Calculated properties

orthorhombic CsCuAlF6 (space group Imma)
functional: r2SCAN+U
energy above hull: 0.0 meV/atom
density: 4.35 g/cm³

orthorhombic yttrium chromate(VI) (space group Fddd)
functional: r²SCAN
shear modulus: 31.1 GPa
Young's modulus: 81.8 GPa
Poisson ratio: 0.32
density: 3.69 g/cm³
hydrostatic bulk modulus: 72.8 GPa
universal anisotropy index: 2.3

Rh5Ge2Si (space group Pbam)
functional: r²SCAN
absorption of a small sphere in water (400 to 700 nm): 14 μm²/μm³
absorption of a small sphere in water (700 to 1350 nm): 4.1 μm²/μm³

NaBrO2·3H2O (space group P-1)
functional: r2SCAN+rVV10
elastic constant (C24): -4.1 GPa
elastic constant (C25): 3.9 GPa
elastic constant (C26): 2.0 GPa
elastic constant (C34): 0.0 GPa
elastic constant (C35): 6.8 GPa
elastic constant (C36): 5.3 GPa